Task: estimate the MS2 result for FrRb2Ag3As2 (space group R-3m).
Answer: CBM effective mass 0.29 m_e

Q: What does DFT (r2SCAN) give for BaSb2B2O7 (space group R32)?
A: The CBM effective mass is 0.66 m_e.